Simulation summary

r²SCAN+U run on FeTi2O10P2 in P2_1/c finished: modulus of rigidity = 47 GPa, tensile modulus = 122 GPa